DFT-LDA run on Zr2CuAs4 in P-4m2 finished: density of states within about 0.2 eV of the Fermi level = 0.257 states/eV per atom
MACE-MPA-0+D3(BJ) (machine-learned potential) run on triclinic K4PdP2S8 in P-1 finished: lowest optical phonon at the zone centre (negative if imaginary) = 39.71 cm⁻¹
r2SCAN meta-GGA run on orthorhombic Sc2ZrN3 in Immm, -1.5% axial strain in the [010] direction finished: lattice constant a = 3.212 Å, lattice constant b = 4.449 Å, lattice constant c = 9.635 Å, density = 5.383 g/cm³, mean distance to the nearest neighbour = 2.224 Å, shortest distance from N to its first shell of neighbours = 2.224 Å
r2SCAN meta-GGA run on monoclinic GaAl2N2P in Cm finished: lattice constant a = 11.12 Å, lattice constant b = 3.359 Å, lattice constant c = 4.735 Å, density = 3.771 g/cm³, mean distance to the nearest neighbour = 1.981 Å, β of the conventional cell = 114.5 °
DFT-LDA run on trigonal Rh3PtGa2 in P-3m1 (remark: doubtful: it includes the strain energy of another functional's geometry) finished: formation energy = -0.46 eV per atom
SOGGA run on rhombohedral Ca3La2 in R-3m, at 8 GPa finished: density of states within about 0.2 eV of the Fermi level = 1.312 states/eV per atom
PET-OMat-S (machine-learned potential) run on tetragonal Pt8Sn in I4/mmm finished: lowest optical phonon at the zone centre (negative if imaginary) = 75.12 cm⁻¹
DFT (PBEsol) run on trigonal Sn4Si3C in P3m1 (remark: without LO-TO splitting) finished: highest zone-center phonon frequency = 535 cm⁻¹
PET-OMat-S (machine-learned potential) run on cubic CsZnSb in F-43m (remark: doubtful: the cell is unstable against strain in DFT) finished: elastic constant C11 = 47.68 GPa, elastic constant C12 = 2.71 GPa, elastic constant C44 = -37.05 GPa
MS1 run on tetragonal Sc2MoZn in P4/mmm finished: density of states within about 0.2 eV of the Fermi level = 1.183 states/eV per atom, mean Fermi velocity = 3.453 10⁵ m/s
MS0 run on cubic SnPd2Cu in Fm-3m finished: formation energy = -0.45 eV per atom
TM run on triclinic Be2Al2Si2P5N in P1, uniaxial [100] strain of -3.6%, laterally clamped finished: calculated smallest direct gap = 0.925 eV
rev-vdW-DF2 run on PbSnS2 in Pmc21 finished: calculated band gap = 0.93 eV [expt.: PbSnS2 (Pnma): optical gap 1.05 eV]
DFT (PBEsol) run on rhombohedral Mg3Zn2O5 in R-3m, biaxially strained by +1.6% in the (0001) plane finished: lowest optical phonon at the zone centre (negative if imaginary) = 91.03 cm⁻¹, mean lattice thermal conductivity at 300 K = 7.614 W/(m K), lattice thermal conductivity across the c axis at 300 K = 8.795 W/(m K), lattice thermal conductivity along the c axis at 300 K = 5.252 W/(m K), mean lattice thermal conductivity at 300 K with a single isotope of each element = 7.765 W/(m K)
MACE-MPA-0 (machine-learned potential) run on W6IrNi in Pm-3 (remark: without LO-TO splitting) finished: highest zone-center phonon frequency = 164 cm⁻¹
optB86b-vdW run on tetragonal Ta2Pd in I4/mmm finished: lowest optical phonon at the zone centre (negative if imaginary) = 91.84 cm⁻¹
non-SCC DFTB (tight binding) run on beta-cristobalite SiO2 in I-42d, +2.4% shear strain between [110] and [001] finished: energy relative to the unstrained cell = 0.643 meV/atom, shear stress = 0.618 GPa
HSE06 hybrid DFT run on tetragonal lithium selenogallate in P-4m2 finished: calculated smallest direct gap = 2.342 eV [expt.: LiGaSe2 (Pna21): band gap 3.34 eV (single crystal, 298 K)]
HSE06+D3(BJ) run on triclinic Hf2ZrTiS4Se4 in P1 (remark: doubtful) finished: mean electron effective mass = 0.50 electron masses
DFT (PBEsol) run on cubic CsRbSe in F-43m (remark: doubtful) finished: hole mass (harmonic mean over directions) = 2.024 m_e
HSE06 hybrid DFT run on Ti3Zn2Ga in P4/mmm finished: density of states within about 0.2 eV of the Fermi level = 0.685 states/eV per atom, elastic constant C11 = 121.7 GPa, elastic constant C12 = 142.1 GPa, elastic constant C13 = 97.48 GPa, elastic constant C33 = 154.6 GPa, elastic constant C44 = 98.92 GPa
DFT-LDA run on orthorhombic V5Ru in Cmmm finished: calculated band gap = 0.00 eV
r2SCAN meta-GGA run on Mo5GeSi4 in P4/mmm (remark: doubtful) finished: density of states within about 0.2 eV of the Fermi level = 1.022 states/eV per atom
DFT (PBEsol) run on monoclinic Ba2CaNbO6 in C2/m, -3% axial strain in the [100] direction finished: lowest optical phonon at the zone centre (negative if imaginary) = 44.90 cm⁻¹